Simulation summary

When triclinic C7H8CuN4S2 in #2 is calculated with r²SCAN+rVV10, the hole mass along an axis tilted 7° from [110] is 20 m_e and the m* of holes at 4° from the normal to (001) is 49 m_e. We ran DFT-r2SCAN on Ag3PO4 in Pmn21 and found that its hole effective mass along the a axis is 1.3 m_e, its hole mass along the b-axis is 3.1 m_e and its hole eff. mass (c direction) is 15 m_e. When trigonal ZnMnSnF6 in #163 is calculated with r²SCAN+U, the hole effective mass m_h* in the (001) plane is 1.9 m_e and the hole eff. mass (c direction) is 1.4 m_e. We ran r²SCAN+rVV10 on monoclinic RbMnTiSe3 in #11 and found that its hole mass along the b-axis is 1.7 m_e and its hole effective mass m_h* at 3° from [100] is 32 m_e. We ran DFT-r2SCAN on triclinic BaMg2(BO3)2 in #2 and found that its hole mass along an axis tilted 14° from [101] is 3.0 m_e, its hole mass along an axis tilted 24° from [11−1] is 14 m_e and its effective mass of holes at 15° to the ac-plane normal is 19 m_e. We ran DFT-r2SCAN on monoclinic Sr2HoRuO6 in #14 and found that its hole mass along the b-axis is 2.2 m_e and its hole effective mass along the a axis is 2.5 m_e. We ran r²SCAN+rVV10 on triclinic C11H12ClO4P in #2 and found that its valence-band hole effective mass at an angle of 12° to c is 6.5 m_e and its hole mass along an axis tilted 27° from [1−10] is 14 m_e. When HoSI in Pmmn is calculated with r²SCAN+rVV10, the hole effective mass along the a axis is 0.74 m_e, the hole eff. mass (c direction) is 0.79 m_e and the hole mass along the b-axis is 1.3 m_e. We ran r²SCAN+rVV10 on Sn3O2F2 in Pnma and found that its hole eff. mass (c direction) is 1.3 m_e, its hole effective mass along the a axis is 1.4 m_e and its hole mass along the b-axis is 3.9 m_e. We ran DFT-r2SCAN on monoclinic SrLaCuSbO6 in #7 and found that its m* of holes at 4° from the normal to (001) is 1.1 m_e, its hole mass along the b-axis is 3.4 m_e and its hole effective mass m_h* at 4° from [100] is 3.5 m_e. We ran r²SCAN+rVV10 on monoclinic C6H24F6N2O2Sn in #12 and found that its hole mass along an axis tilted 13° from [10−1] is 18 m_e and its hole mass along an axis tilted 25° from [101] is 26 m_e. We ran r²SCAN+rVV10 on monoclinic RbKTe5 in #8 and found that its hole mass along the b-axis is 0.19 m_e, its valence-band hole effective mass at an angle of 11° to c is 0.47 m_e and its hole mass 11° off the bc-plane normal is 0.82 m_e. When tetragonal SrPdTe in #109 is calculated with r²SCAN+rVV10, the hole effective mass m_h* in the (001) plane is 0.38 m_e and the hole eff. mass (c direction) is 0.64 m_e. When monoclinic LiCe2Br6 in #12 is calculated with r²SCAN+rVV10, the hole mass along the b-axis is 6.3 m_e and the hole mass 5° off the bc-plane normal is 44 m_e. We ran r²SCAN+rVV10 on triclinic C24H24CoN6O4 in #2 and found that its hole effective mass along the a axis is 4.5 m_e. We ran DFT-r2SCAN on trigonal GdTbCu2O4 in #164 and found that its hole effective mass m_h* in the (001) plane is 3.6 m_e and its hole eff. mass (c direction) is 12 m_e. When Cs2KNbPo4 in I-42m is calculated with r²SCAN+rVV10, the hole effective mass m_h* in the (001) plane is 0.73 m_e and the hole eff. mass (c direction) is 1.2 m_e. When monoclinic PaTiBr6 in #12 is calculated with r²SCAN+U+rVV10, the [101] hole mass is 23 m_e. When rhombohedral RbBiSeS in #160 is calculated with r²SCAN+rVV10, the hole effective mass m_h* in the (001) plane is 1.2 m_e and the hole eff. mass (c direction) is 6.5 m_e. We ran r²SCAN+rVV10 on monoclinic RbBiMnTe3 in #11 and found that its hole mass along the b-axis is 0.52 m_e, its hole mass 9° off the bc-plane normal is 2.5 m_e and its valence-band hole effective mass at an angle of 9° to c is 6.1 m_e. We ran r²SCAN+rVV10 on orthorhombic Rb2CuCl3 in #62 and found that its hole mass along the b-axis is 2.7 m_e and its hole eff. mass (c direction) is 46 m_e. We ran DFT-r2SCAN on PbTiO3 in Imma and found that its hole mass along the b-axis is 0.50 m_e, its hole effective mass along the a axis is 0.52 m_e and its hole eff. mass (c direction) is 0.56 m_e. We ran r²SCAN+U on orthorhombic ZnMn2F6 in #58 and found that its hole eff. mass (c direction) is 11 m_e, its hole mass along the b-axis is 20 m_e and its hole effective mass along the a axis is 28 m_e. When monoclinic CaIn2F8 in #12 is calculated with DFT-r2SCAN, the hole mass along an axis tilted 17° from [10−1] is 1.9 m_e, the hole mass along an axis tilted 10° from [101] is 27 m_e and the hole mass along the b-axis is 33 m_e. We ran r²SCAN+rVV10 on rhombohedral TlSrSeI in #160 and found that its hole effective mass m_h* in the (001) plane is 1.1 m_e and its hole eff. mass (c direction) is 0.42 m_e. When tetragonal Na2CaNbF8 in #119 is calculated with DFT-r2SCAN, the hole effective mass m_h* in the (001) plane is 18 m_e. We ran DFT-r2SCAN on monoclinic Tl3Ca2SbO6 in #12 and found that its valence-band hole effective mass at an angle of 4° to c is 0.50 m_e, its hole mass 4° off the bc-plane normal is 1.6 m_e and its hole mass along the b-axis is 4.0 m_e. When orthorhombic NpSeBr in #59 is calculated with r²SCAN+rVV10, the hole mass along the b-axis is 1.0 m_e. When tetragonal Fr2RbHg2F7 in #139 is calculated with DFT-r2SCAN, the hole effective mass m_h* in the (001) plane is 1.2 m_e. When rhombohedral RbTbS2 in #166 is calculated with r²SCAN+rVV10, the hole effective mass m_h* in the (001) plane is 0.62 m_e and the hole eff. mass (c direction) is 4.2 m_e. When RbScP2S7 in C2 is calculated with r²SCAN+rVV10, the hole mass along an axis tilted 7° from [10−1] is 1.3 m_e, the hole mass along an axis tilted 10° from [101] is 2.5 m_e and the hole mass along the b-axis is 5.1 m_e. When monoclinic Na3La2ScSe6 in #12 is calculated with r²SCAN+rVV10, the m* of holes at 5° from the normal to (001) is 1.0 m_e, the hole mass along the b-axis is 1.6 m_e and the hole effective mass m_h* at 5° from [100] is 1.7 m_e.